Simulation summary

Ge2SSe (Pmc2_1, No. 26) by LDA (VWN) (remark: doubtful: it includes the strain energy of another functional's geometry) → relative energy vs. Pmn21 ordering -0.136 meV per atom
Ge4S3Se5 (C2), -2% biaxial strain in the (001) plane by r2SCAN meta-GGA → electron effective mass m* 1.00 m₀
lacunar spinel Mo4AlS8 (F-43m, No. 216), -0.75% biaxial strain in the (001) plane by DFT-LDA → largest atomic spin magnetic moment 0.000 Bohr magnetons
NbRuC (P-62m) by PET-MAD-S 1.6 (machine-learned potential) → formation enthalpy -0.06 eV/atom
CsRb3Fe2O5 (C2/c) by PBE+U → cell volume per atom 21.7 Å^3/atom
TaNb4C5 (R-3m), +1.5% shear strain between [11-20] and [0001] by DFT (PBE) → average distance from each atom to its closest neighbor 2.224 Å, distance from carbon to the closest atom in its first coordination shell 2.219 Å, d_max from C to its first coordination shell 2.269 Å
PtPdAu6 (P4/mmm), -2.4% biaxial strain in the (001) plane by MACE-MPA-0 (machine-learned potential) → ΔE vs. the undeformed cell 7.536 meV per atom, average of the two in-plane principal stresses (tension taken as positive) -3.117 GPa
W3MoO12 (I4mm, No. 107), -1% biaxial strain in the (001) plane by PET-OMAD-S (machine-learned potential) → cell volume per atom 13.8 Å^3/atom
IrCoNi2Si8 (R3m, No. 160), at 6 GPa by PET-OMat-S (machine-learned potential) → cell volume per atom 13.3 Å^3/atom
Mg2GeSiO6 (R3, No. 146) by GW (G₀W₀@PBEsol) → calculated bandgap energy 6.88 eV
Cu2Tl2SSe3 (C2, No. 5), on the lattice of Cu2In2SSe3 by DFT-LDA → average distance from each atom to its closest neighbor 2.335 Å, Tl-site bond length averaged over the 4 nearest neighbours 2.619 Å
4H-Ge, +2.25% biaxial strain in the (0001) plane, other dimensions held by GFN1-xTB (tight binding) → lowest optical-branch frequency at the BZ center (negative for an imaginary mode) 42.65 cm⁻¹
YNi2Si2 (I4/mmm, No. 139), -0.8% uniaxial strain along [100] by PET-OMat-S (machine-learned potential) → ΔE vs. the undeformed cell 0.525 meV per atom, σ (uniaxial, tension positive) -1.385 GPa
Mg7SiN6 (Ibam, No. 72) by DFT (PBE) → d_max from N to its first coordination shell 2.234 Å
Mg2Pb (Fm-3m, No. 225), +1.5% biaxial strain in the (001) plane, other dimensions held by EAM (force field) (remark: without LO-TO splitting) → highest phonon wavenumber at q = 0 (without LO–TO splitting) 149 cm⁻¹
w-BN (P6_3mc, No. 186) by LDA (VWN) (remark: doubtful: it includes the strain energy of another functional's geometry) → energy relative to the P63/mmc phase -45.67 meV per atom
CdO (Fm-3m) by DFT (PBEsol) → polycrystalline shear modulus in the Voigt-Reuss-Hill approximation 47.65 GPa, aggregate Young's modulus Y (VRH) 128.7 GPa, transverse sound velocity v_t of the polycrystalline aggregate 2.410 km s⁻¹, elastic Debye temperature θ_D 343.2 K, C11 210.7 GPa, C12 113.9 GPa; vs experiment: Debye temperature 415 K (cubic)
LaBiFe2O6 (R3, No. 146), spins ferromagnetic by rVV10+U → net magnetic moment μ 1.00 μB/atom
GaAlSb2 (R3m, No. 160) by GLLB-SC → electron effective mass m* 0.05 m₀
Au4Ni2Pd3Sb3 (P3m1, No. 156) by MACE-MPA-0 (machine-learned potential) → cell volume per atom 20.3 Å^3/atom
SnSiSSe3, sheet, on the lattice of SnGeSSe3 by DFT (PBEsol) → average distance from each atom to its closest neighbor 2.459 Å, vertical height h between the lowest and highest atoms 2.983 Å, Si-site bond length averaged over the 6 nearest neighbours 2.482 Å
Cs2Cu2TiSe4 (P42/mcm), at 2 GPa by r2SCANh → calculated bandgap energy 2.14 eV
ZrTi2SnS8, sheet, +1% biaxial strain in its plane by MS2 → ionization energy 6.54 eV
Na3AuI4 (R-3m, No. 166) by DFT (PBE) → lowest optical-branch frequency at the BZ center (negative for an imaginary mode) -33.41 cm⁻¹
Ga3AlAs4 (Amm2), at 8 GPa by DFT (PBE) → cell volume per atom 21.6 Å^3/atom
Co3HgC (Pm-3m, No. 221) by DFT (PBE) (remark: without LO-TO splitting) → highest phonon wavenumber at q = 0 (without LO–TO splitting) 484 cm⁻¹
TiTa2Nb2N5 (I4/mmm, No. 139) by DFT (PBEsol) → cell volume per atom 10.3 Å^3/atom
GaSbTe3 (Cc) by GLLB-SC → calculated direct band gap 1.268 eV
GaAlP2 (P-4m2, No. 115), -1% biaxial strain in the (001) plane by DFT (PBE) → lattice parameter a 3.857 Å, cell parameter along the c axis 5.549 Å, D_calc 3.192 g cm⁻³, average distance from each atom to its closest neighbor 2.374 Å, distance from phosphorus to the closest atom in its first coordination shell 2.372 Å, d_max from P to its first coordination shell 2.379 Å
AgBiCl4, sheet by DFT (PBEsol) → electron effective mass m* 0.53 m₀
C49 HfSi2 (Cmcm, No. 63) by DFT (PBEsol) → elastic Debye temperature θ_D 461.7 K
Ti3W3Ru7 (R3m, No. 160), +2.4% biaxial strain in the (0001) plane by DFT (PBEsol) → lattice parameter a 5.135 Å, cell parameter along the c axis 25.88 Å, D_calc 11.82 g cm⁻³, average distance from each atom to its closest neighbor 2.577 Å, distance from tungsten to the closest atom in its first coordination shell 2.596 Å, d_max from W to its first coordination shell 3.243 Å